DFT (LDA) run on SrCaPtCu [F-43m, No. 216], in the unit cell of SrCaPtAu finished: density of states within about 0.2 eV of the Fermi level = 0.533 states/eV per atom, mean Fermi velocity = 5.911 10⁵ m/s
PBEsol+SOC run on MgMn2Au3 [P4/mmm, No. 123] (remark: not the ground state) finished: density of states within about 0.2 eV of the Fermi level = 0.464 states/eV per atom, largest spin moment on one atom = 3.902 μB, largest orbital moment on one atom, in size = 0.036 μB
DFT-PBEsol run on Ag5Al [P4/mmm, No. 123], uniaxial strain ∥ [100]: -0.75% finished: density of states within about 0.2 eV of the Fermi level = 0.286 states/eV per atom, energy relative to the unstrained cell = 0.241 meV/atom, uniaxial stress, positive in tension = -0.857 GPa
DFT (LDA) run on Ni2GaSb [P-6m2, No. 187] finished: density of states within about 0.2 eV of the Fermi level = 0.512 states/eV per atom, mean Fermi velocity = 6.522 10⁵ m/s
rev-vdW-DF2 run on SrPd2Sn2 [I4/mmm, No. 139] finished: density of states within about 0.2 eV of the Fermi level = 0.557 states/eV per atom
DFT-HSE06 run on L12 Pd3Ag, -0.75% (001) biaxial strain finished: density of states within about 0.2 eV of the Fermi level = 0.748 states/eV per atom, energy relative to the unstrained cell = 0.424 meV/atom, mean in-plane stress, positive in tension = -0.798 GPa
DFT-PBEsol run on WIr [I41/amd] finished: density of states within about 0.2 eV of the Fermi level = 0.775 states/eV per atom, mean Fermi velocity = 4.988 10⁵ m/s, Drude plasma energy (mean over directions) = 6.380 eV, Drude plasma energy (in the basal plane) = 5.976 eV, Drude plasma energy (along c) = 7.120 eV, resistivity times mean free path, ρλ (mean over directions) = 7.127 10⁻¹⁶ Ω m²
DFT (LDA) run on Nb2WMo [C2/m] finished: density of states within about 0.2 eV of the Fermi level = 0.598 states/eV per atom, mean Fermi velocity = 7.496 10⁵ m/s
MS2 run on NbCdGa2 [P4/mmm, No. 123] finished: density of states within about 0.2 eV of the Fermi level = 0.584 states/eV per atom, mean Fermi velocity = 4.606 10⁵ m/s
DFT-HSE06 run on Ti2Rh [I4/mmm, No. 139], uniaxial strain ∥ [001]: -3% finished: density of states within about 0.2 eV of the Fermi level = 0.302 states/eV per atom, mean Fermi velocity = 5.489 10⁵ m/s, energy relative to the unstrained cell = 8.655 meV/atom, uniaxial stress, positive in tension = -6.434 GPa
HSE03+SOC run on Lu2C [P-3m1, No. 164] finished: density of states within about 0.2 eV of the Fermi level = 0.510 states/eV per atom, mean Fermi velocity = 2.604 10⁵ m/s
DFT-PBEsol run on Ba2CuAgC [P4/mmm, No. 123] finished: density of states within about 0.2 eV of the Fermi level = 0.447 states/eV per atom, shear modulus (Hill average) = 24.44 GPa, Young's modulus (Hill average) = 63.04 GPa, elastic constant C11 = 96.81 GPa, elastic constant C12 = 18.06 GPa, elastic constant C13 = 17.40 GPa